BeRh2SiO6 (P-6m2)
functional: r²SCAN
total magnetic moment per atom: 0.0 μB/atom

Na2Ca(CO3)2 (P1)
functional: r²SCAN
E_f: -2.1 eV/atom